First-principles data

formula; space group; functional; remark; result
Nd3RuO7; Amm2; r2SCAN shifted to the HSE06 gap; -; "long-wavelength limit of the optical refractive index n_∞ 2.28; high-frequency dielectric constant 5.18; 589 nm refractive index 2.42; optical anisotropy Δn in the long-wavelength limit 0.037; optical anisotropy Δn (589 nm) 0.041; E_onset (direct absorption, α = 1/μm) 2.67 eV"
Cs2LiTbCl6; Fm-3m; r2SCAN+rVV10; 4f levels left out; calculated band gap 5.48 eV
C14H12Cl2N2O; P-1; r2SCAN+rVV10; -; "C 2p orbital occupancy per atom 2.7; mean energy of the filled carbon 2p states measured from the valence band edge -5.55 eV; H 1s orbital occupancy per atom 0.7; mean energy of the filled hydrogen 1s states measured from the valence band edge -6.00 eV; O 2p orbital occupancy per atom 4.6; mean energy of the filled oxygen 2p states measured from the valence band edge -3.28 eV"
Sr2Mg5Ga3; P-4m2; r2SCAN; -; "reflectivity (450 nm) 65 %; reflectivity (550 nm) 65 %; reflectivity (633 nm) 60 %; reflectivity (650 nm) 60 %"
BaTiGeO5; C2/c; r2SCAN; -; "electron DOS effective mass 1.8 m_e; effective density of states at the conduction band edge at room temperature 5.9e+19 cm^-3; energy separation between the two lowest conduction bands 0.26 eV; hole effective mass m_p* 4.0 m_e; hole density-of-states effective mass 9.1 m_e; effective valence band density of states (300 K) 6.9e+20 cm^-3"
Sc8Ru2Sn; Imm2; r2SCAN; -; atomic volume 21.4 Å³ per atom
C8H5CuN2O2; P21/c; r2SCAN+rVV10; -; C46 -3.1 GPa
Zn2Si2SbAs3; C2; r2SCAN; -; bulk elastic modulus 71 GPa
CoNi2Zn3; Cmmm; r2SCAN; -; "Co 3d orbital occupancy per atom 7.9; E_F-referenced center of mass of the occupied Co 3d partial DOS -2.39 eV; Ni 3d orbital occupancy per atom 9.1; E_F-referenced center of mass of the occupied Ni 3d partial DOS -1.81 eV; Zn 3d orbital occupancy per atom 10; E_F-referenced center of mass of the occupied Zn 3d partial DOS -7.50 eV"
SrMg6In6; Immm; r2SCAN; -; "reflectivity (450 nm) 77 %; reflectivity (550 nm) 76 %; reflectivity (633 nm) 75 %; reflectivity (650 nm) 74 %"
Cs2TlAg3Cl6; P4/mmm; r2SCAN+rVV10; -; "Cs 5p orbital occupancy per atom 6.0; mean energy of the filled cesium 5p states measured from the valence band edge -8.53 eV; Tl 6s orbital occupancy per atom 2.0; mean energy of the filled thallium 6s states measured from the valence band edge -4.20 eV; Tl 6p orbital occupancy per atom 0.8; Ag 4d orbital occupancy per atom 9.8"
Ti3MoCo2; P4/mmm; r2SCAN; -; "principal EFG component V_zz at the Mo site 5.77 ×10²¹ V/m²; η_Q(Mo) 0.00; magnitude of C_Q(Mo) 3.07 MHz; highest Mo NQR frequency 0.921 MHz; principal EFG component V_zz at the Co site -2.68 ×10²¹ V/m²; η_Q(Co) 0.00"